Computed values

| compound | space group | case | method | remark | smallest-magnitude principal value of the HFC tensor A(¹³⁹La) [MHz] | intermediate-magnitude principal value of the HFC tensor A(¹³⁹La) [MHz] | principal ¹³⁹La hyperfine coupling of largest magnitude [MHz] |
|---|---|---|---|---|---|---|---|
| hexagonal lanthana | P-3m1 | vanadium atom occupying a La lattice site, charge 0, spin 1, about C3v symmetry, nucleus: La with 7 O at 2.34 to 2.73 Å, 3.39 Å from the atom with the most spin, mean of 3 alike | HSE06 | hardly checked against measurements for such a metal; the isotropic part lacks core polarization | 11.4 | 12.1 | 13.1 |
| zircon (ZrSiO₄) | - | La_Zr-V_O complex, charge 0, spin 1/2, about Cs symmetry, nucleus: La with 7 O at 2.31 to 2.45 Å, part of the defect, 3.62 Å from the atom with the most spin | HSE06 | this charge is never the stable one; the isotropic part lacks core polarization | 77.3 | 78.9 | 155 |